Computed values

Calculations on an Al atom (bonded to 2 C and Cl, and to N of the surface) of intact adsorbed AlMe2Cl on bare AlN(10-10) (coverage 1.08 per nm²) with HSE06 ΔSCF on r²SCAN+rVV10 geometries (remark: not checked against measurements; at best metastable, as a reacted form is lower) yield an Al 2p3/2 core-electron binding energy shift (ΔCEBE) relative to Al attached to 2 C and Cl in an isolated (CH3)2AlCl molecule of -0.92 eV. Calculations on a surface Al atom (bonded to 6 Ru and 3 Al, and to Ti of the adsorbate; 0.1 Å below the adsorbate-free surface's top heavy atom; one of 2 alike) beside reacted TiBr4 (split into Br3Ti (on Al and Ru) and Br (on Ru)) on bare RuAl (110) substrate (coverage 1.00 × 10¹⁴ cm⁻²) with PBEsol ΔSCF on r²SCAN+rVV10 geometries (remark: its lab check passed, but had no case like this; other products may be lower) yield a binding energy offset of the aluminum 2p3/2 photoemission peak from the substrate's own peak of 0.29 eV. Calculations on a surface Al atom (bonded to 3 O, and to O of the adsorbate; 0.3 Å above the adsorbate-free surface's top heavy atom) beside intact adsorbed H2O2 on pristine α-Al2O3(0001) (coverage 0.73 × 10¹⁴ cm⁻²) with HSE06 ΔSCF on r²SCAN+rVV10 geometries yield a binding energy offset of the aluminum 2p3/2 photoemission peak from the substrate's own peak of 0.22 eV. Calculations on a surface Al atom (bonded to 6 Ni and 3 Al, and to 2 O of the adsorbate; 0.1 Å above the adsorbate-free surface's top heavy atom) beside reacted H2O2 (split into 2 × OH (on Al and Ni)) on bare NiAl (110) substrate (coverage 1.08 × 10¹⁴ cm⁻²) with r²SCAN ΔSCF on r²SCAN+rVV10 geometries (remark: its lab check passed, but had no case like this; other products may be lower) yield a binding energy offset of the aluminum 2p3/2 photoemission peak from the substrate's own peak of 1.21 eV, an Al 2p3/2 initial-state shift vs. the substrate line of 1.08 eV and a final-state (screening) contribution to the Al 2p3/2 binding energy shift from the substrate line of 0.13 eV.